At the HSE06+D3 level, tetragonal tetrachlorosilane [I-42m, No. 121] shows a computed minimum direct band gap of 7.488 eV.
According to r²SCAN, tetragonal TiBaN2 [P4/nmm, No. 129] has a computed minimum direct band gap of 1.212 eV.
According to HSE06, tetragonal Al2InP2As [I-4m2, No. 119] (-3.6% uniaxial deformation along [110]) has a computed minimum direct band gap of 2.433 eV.
At the r²SCAN level, Xe [P63/mmc] (at 4.5 GPa) shows a computed minimum direct band gap of 7.286 eV. In the lab, Xe (solid, Fm-3m) at ambient pressure shows a band gap of 9.33 eV.
According to HLE16, monoclinic AgYSr2Te4 [P2/m, No. 10] has a computed minimum direct band gap of 1.527 eV.
According to PBEsol+D3(BJ), tetragonal Zn4CsP3 [P4/mmm, No. 123] (+1.2% uniaxial deformation along [001]) has a computed minimum direct band gap of 0.210 eV.
At the r²SCAN0 level, tetragonal KP3 [I4/mcm, No. 140] shows a computed minimum direct band gap of 2.132 eV.
At the optB88-vdW level, YLuInF7 [Amm2] shows a computed minimum direct band gap of 4.582 eV.
According to HSE06, trigonal InLiCs2Cl6 [P-3m1, No. 164] (uniaxial [1-100] strain of +1.5%, laterally clamped) has a computed minimum direct band gap of 5.091 eV, an E(ε) − E(0) of 0.458 meV/atom and a uniaxial tensile stress (negative in compression) of 0.313 GPa.
At the M06-SX level, tetragonal In4PAsSb2 [I-4, No. 82] shows a computed minimum direct band gap of 0.559 eV.
At the HLE17 level, Li2AgAsS4 [I-42m] (+1.5% biaxial strain in the (100) plane) shows a computed minimum direct band gap of 2.147 eV.
According to HSE06, NaPt2Se3 [R-3m] has a computed minimum direct band gap of 1.343 eV.